Computed values

r2SCAN ΔSCF on r2SCAN+rVV10 geometries gives a C atom (in C2H6N; bonded to 3 H and N; one of 2 alike) of reacted Sn(NMe2)4 (split into C6H18N3Sn (on Ge and Si) and C2H6N (on Si)) on clean Si0.5Ge0.5(100)-p(2×2) with buckled dimers (coverage 0.82 per nm²) (remark: not checked against measurements; one random arrangement of the alloy; other products may be lower) a C 1s core-electron binding energy shift (ΔCEBE) relative to C attached to 3 H and one N in gaseous Sn(N(CH3)2)4 of -0.59 eV, a C 1s core-electron binding-energy shift excluding final-state relaxation, relative to C coordinated by 3 H and N in gas-phase Sn(NMe₂)₄ of 1.06 eV and a final-state (screening) part of the C 1s shift relative to C bonded to 3 H and N in gaseous Sn(NMe2)4 of -1.65 eV. HSE06 on r2SCAN geometries gives a Ga atom (neighbours O at 1.79, 1.90, 1.90 and 1.94 Å; nearest metal Ga at 3.09 Å; 4.75 Å from the defect) at an O vacancy (charge +1; the missing O was bonded to 2 Ga and 1 Zn; nearest metals Ga at 1.7 Å, Ga at 1.7 Å, Zn at 2.1 Å, Zn at 3.6 Å and Zn at 3.8 Å) in amorphous oxide of Ga and Zn in the atomic ratio 2:1 (remark: not checked against measurements; a learned potential made the glass; this method's Ga and In couplings were 30 to 70% too small in two measured radicals; the isotropic part lacks core polarization; this form is never the stable one in HSE06) an A_iso(⁶⁹Ga) of 22.8 MHz, a ⁶⁹Ga hyperfine tensor principal component with the smallest absolute value of 21.4 MHz, an intermediate-magnitude ⁶⁹Ga A-tensor principal component of 21.6 MHz and a principal value of A(⁶⁹Ga) with the largest magnitude of 25.3 MHz. rev-vdW-DF2 gives the reaction Al(dmap)(CH3)2* → Al(dmap)(CH3)* + CH3* on Al-terminated θ-CuAl2(001) precovered with 3.3 dmap per nm² (1.83 nm² cell, dmap: 1-dimethylamino-2-propoxide) (remark: this method missed its lab check on clean surfaces' barriers; the surface itself rearranges; the layer rearranges into a higher form than its reference, and a lower one may exist; it binds differently on the clean surface; the clean surface's cell may differ in width) a difference in gas-referenced transition-state energy between the covered and clean surfaces (covered − clean) of 3.03 eV. r2SCAN+rVV10 predicts that a C atom (bonded to O and W; one of 6 alike) of intact adsorbed W(CO)6 on surface-hydroxylated m-ZrO2(-111) (4.5 OH_br/nm²) (coverage 0.75 per nm²) has a bond distance R(C–O) of 1.14 Å, a bond distance R(C–W) of 2.05 Å and a Δz above the uppermost heavy atom of the adsorbate-free surface of 2.5 Å. DD-r2SCAN gives Be on Si's site next to Be on Si's site in 4H-SiC [P63mc] (in its lowest form at each charge) (remark: not checked against measurements) a relaxation volume of the defect with charge -1, electron chemical potential at the VBM of 0.1 Å^3, a relaxation volume in charge state -1 with the Fermi level at the conduction band minimum of -0.4 Å^3, a rate of change of the formation energy with equibiaxial tensile strain in (001), charge -1, Fermi level at the top of the valence band of 69 meV/%, a rate of change of the formation energy with uniaxial-stress tensile strain along [100], q = -1, Fermi energy at the valence band edge, lowest value over orientations of 10 meV/% and a formation energy change per unit tensile strain under [100] uniaxial stress, highest value over orientations, q = -1, EF at the valence band maximum of 55 meV/%. hybrid DFT (HSE06) predicts that an O vacancy near the interface of orthorhombic Hf0.5Zr0.5O2(100) on amorphous Al2O3 (2.3 Å into the amorphous Al2O3 from interface 1, at a site bonded to 3 Al) (remark: one site in one model; a lower structure may be missing; this method missed its lab check; includes rebonding) has a configuration coordinate displacement ΔQ for the +2/0 transition of 11.6 amu^½ Å. PBEsol on r2SCAN geometries predicts that an Os atom occupying a Ru lattice site in ruthenium monoaluminide [Pm-3m, cubic] (rich limits set by the pure elements or spontaneous vacancies, ignoring other compounds) (remark: not checked against measurements) has a solution energy of Os under Ru-rich conditions, relative to bulk Os of 0.56 eV and a solution energy of Os under Al-rich conditions, relative to bulk Os of -0.70 eV. DFT (r2SCAN) gives the recoil ejection of AlCl from the surface of initially bare Al(100), then modified (added Cl: 3.1 per nm²) (kick along the outward normal to the group fragment of 1 Al and 1 Cl as a whole with ligands that it shared with its neighbours, which has 6 Al-Al and 1 Cl-Al bonds to the surface and whose Al lies 3.98 Å below the highest atom, 1.27 nm² cell at 0 K) an average Al-Al bond length to the surface before the kick of 2.77 Å, a d(Cl–Al) for the bond to the surface before the kick of 2.30 Å, an Al-Cl interatomic distance within the group, before the kick of 2.33 Å, a group Bader charge q_Bader before recoil of -0.54 e, an initial Bader charge of the Al recoil atom of 0.33 e and an avg. Bader charge (bonded Al neighbors, pre-kick) of 0.28 e.